DFT results

isolated slab with 6 metal-atom layers built from bulk P42/nmc Hf0.5Zr0.5O2 in the (001) orientation, indices based on a 3.6 × 3.6 × 5.2 Å unit cell, layered Hf/Zr ordering, 2 adsorbed H2O per face, 26 Å² surface cell by r2SCAN+rVV10 (remark: this method missed its lab check; it may have no barrier to the lower form; only metastable) → surface energy (mean of both faces, relative to the crystal and free H2O at 0 K) -0.11 J/m², energy change from the bare film (per H2O taken up, negative if favorable) -1.450 eV
a free-standing (100) film of 6 cation layers cut from brookite (Pbca) TiO2, indexed on a 9.2 × 5.4 × 5.1 Å cell, with 1 × (O replaced by 2 Cl) on each face per 28 Å² cell by HSE06 on r2SCAN+rVV10 geometries (remark: not checked against measurements) → surface energy (mean of both faces, relative to the crystal and free HCl and H2O at 0 K) 0.71 J/m², energy change from the bare film (per O replaced by 2 Cl, taking up HCl and giving off H2O, negative if favorable) -0.478 eV, magnitude of the difference between its faces' vacuum levels 0.00 eV, change in ionisation energy from the bare film (from the bulk band edge, mean of both faces) 0.60 eV
freestanding (011)-oriented HfO2 thin film 8 cation layers thick, cut from the ferroelectric orthorhombic Pca2_1 phase, polarization along the c axis, (1×2) surface cell, 1 O²⁻ added to the positive side and 1 removed from the negative side per 74 Å² by LDA on r2SCAN+rVV10 geometries (remark: not checked against measurements) → surface energy (mean of both faces) 1.84 J/m², energy relative to the bulk monoclinic (P21/c) phase 581.8 meV per cation, energy of the crystal that it was cut from relative to the bulk monoclinic (P21/c) phase 48.6 meV per cation, vacuum level at the polarization's positive face minus that at its negative face -0.22 eV
freestanding (100)-oriented ZrO2 thin film 6 cation layers thick, cut from the ferroelectric orthorhombic Pca2_1 phase, polar axis along [001], (2×1) surface cell, no adsorbates by PBEsol on r2SCAN+rVV10 geometries (remark: not checked against measurements) → surface energy (mean of both faces) 1.46 J/m², energy relative to the bulk monoclinic (P21/c) phase 442.3 meV per cation, energy of the crystal that it was cut from relative to the bulk monoclinic (P21/c) phase 52.3 meV per cation, magnitude of the difference between its faces' vacuum levels 0.00 eV
(100) slab in vacuum with 8 cation layers cleaved from bulk rock-salt MgO (space group Fm-3m), 2×2 surface supercell (35 Å²), each surface carrying 2 substitutional NH on O sites by PBEsol on r2SCAN+rVV10 geometries (remark: not checked against measurements) → surface energy (mean of both faces, relative to the crystal and free NH3 and H2O at 0 K) 2.50 J/m², energy relative to the bulk rock salt (Fm-3m) phase and free NH3 and H2O at 0 K 342.1 meV per cation, energy change from the bare film (per O replaced by NH, taking up NH3 and giving off H2O, negative if favorable) 1.642 eV
isolated AlN(11-20) slab of 10 cation planes built from the P6_3mc wurtzite phase, with 3 adsorbed HF per face in a 27 Å² surface unit cell by r2SCAN+rVV10 (remark: not checked against measurements) → surface energy (mean of both faces, relative to the crystal and free HF at 0 K) -1.94 J/m², energy relative to the bulk wurtzite (P63mc) phase and free HF at 0 K -322.4 meV per cation, energy change from the bare film (per HF taken up, negative if favorable) -2.598 eV
a free-standing (100) film of 6 cation layers cut from β (C2/m) Ga2O3, indexed on a 12.2 × 3.0 × 5.8 Å cell, 2×1 cell, with 1 × (3 O replaced by 2 N) on each face per 35 Å² cell by r2SCAN on r2SCAN+rVV10 geometries (remark: not checked against measurements) → surface energy (mean of both faces, relative to the crystal and free NH3 and H2O at 0 K) 2.76 J/m², energy relative to the bulk β (C2/m) phase and free NH3 and H2O at 0 K 508.5 meV per cation, energy change from the bare film (per 3 O replaced by 2 N, taking up NH3 and giving off H2O, negative if favorable) 4.615 eV, magnitude of the difference between its faces' vacuum levels 0.00 eV